Calculated properties

- Cu2InAlO4 (space group C2/m), -1% uniaxial strain along [100]: DFT (PBEsol) (remark: doubtful) hole effective mass (harmonic mean over directions) 2.777 m_0, σ (uniaxial, tension positive) -3.165 GPa
- TaSeS (space group P6̄m2, No. 187): DFT-LDA (remark: doubtful) mean density of states in a window of roughly ±0.4 eV centred on EF 0.638 states/eV per atom
- Sr₂MnO₃ (space group Immm, No. 71): DFT (PBE) formation energy from the elements -2.38 eV/atom
- BaHfO₂S (space group P4/mmm, No. 123): MACE-MPA-0 (machine-learned potential) G_VRH 55.55 GPa, Young's modulus (Voigt–Reuss–Hill average) 140.3 GPa, C11 219.4 GPa, C12 108.0 GPa, C13 37.59 GPa, C33 135.0 GPa
- zinc-blende MnN (space group F-43m): r2SCAN meta-GGA (remark: without LO-TO splitting) highest Γ-point phonon frequency 549 1/cm
- SiHfO4 (space group Cmmm): DFT (PBE) calculated band gap Eg 1.94 eV; vs expt.: SiHfO4 (amorphous): band gap 6.0 eV
- FeCl2 (space group P42/mnm), -2.4% biaxial strain in the (001) plane, other dimensions held: DFT (PBE) (remark: not the ground state; doubtful) mean density of states in a window of roughly ±0.2 eV centred on EF 1.135 states/eV per atom, strain energy per atom 6.449 meV/atom
- Sn₂GePb₅ (space group Pmm2, No. 25), (001) biaxial strain, ε = +2%: DFT (PBEsol) average volume per atom 37.2 Å3/atom